DFT results

compound & system & method & remark & log10 of the uptake rate on TiN(100) over that on Si3N4 (250 °C) & log10 of the uptake rate on TiN(100) over that on Si3N4 (350 °C) \\
\hline
bare TiN(100) substrate compared with an amorphous Si3N4 substrate exposing 4.3 NH2 and 4.3 NH sites per nm² & initial uptake of (2,4-dimethylpentadienyl)(ethylcyclopentadienyl)ruthenium after the inhibitor butanal (100 Pa; a layer with a one-molecule gap in each cell wherever it stays), precursor at 10 Pa & transition-state theory on optB88-vdW//r²SCAN+rVV10 (no better than guessing on published processes) & r2SCAN+rVV10 missed its lab check on sticking probabilities; first steps on ideal surfaces, not a film's selectivity; one patch of a glass that a learned potential made; the slab has a lower form; this approach missed its lab check on selectivity; uptake on Si3N4 may be too low; uptake on TiN(100) may be too low & -31.8 & -27.7 \\